Boltzmann equation in r2SCAN+rVV10 run on NaAgIn2Se4 in R-3m, temperature: 300 finished: mean lattice thermal conductivity at 300 K by the Boltzmann equation in r2SCAN = 1.09 W/(m K), lattice thermal conductivity in its worst direction at 300 K by the Boltzmann equation in r2SCAN = 0.64 W/(m K), ratio of the best direction's lattice thermal conductivity to the worst's at 300 K by the Boltzmann equation in r2SCAN = 2.06, mean width of the phonons, as a share of their frequency, at 300 K by the Boltzmann equation in r2SCAN = 6.03 %, share of the lattice thermal conductivity that is tunnelling between modes at 300 K by the Boltzmann equation in r2SCAN = 28.98 %
r²SCAN run on orthorhombic Na3SnBi2 in Cmcm finished: density = 6.09 g/cm³, energy above competing phases = 54 meV/atom, cohesive energy = 2.16 eV/atom, states at Fermi level = 0.44 per eV per atom
r²SCAN run on orthorhombic NaRuO3 in Pnma finished: largest atomic moment = 1.29 μB, magnetisation = 0.00 T, lead of parallel spins over the best other order = -151 meV per magnetic atom
G0W0 from r2SCAN, with spin-orbit coupling where it matters, at 300 K run on monoclinic Ag2HgGeTe2S2 in C2 finished: density-of-states mass of the holes by G0W0 = 0.49 mₑ
PBE0 run on monoclinic Ba2Te7O16 in C2 finished: energy of formation = -1.33 eV/atom
r2SCAN+U run on orthorhombic YCuPt2O6 in Cmmm finished: shear modulus = 60 GPa, Young's modulus = 164 GPa
r²SCAN run on ThAu2Sn in P63/mmc, (10-10) surface finished: surface energy = 1.10 J/m2
r²SCAN run on tetragonal CaMgFe3Si3N8 in P-4 (remark: the magnetic order is undecided) finished: net moment = 0.00 μB/atom